{"compound": "vanadium(IV) oxide(B)", "system": "+1% biaxial strain in the (100) plane", "method": "DFT-HSE06", "largest local magnetic moment (spin contribution) [μB]": 0.826}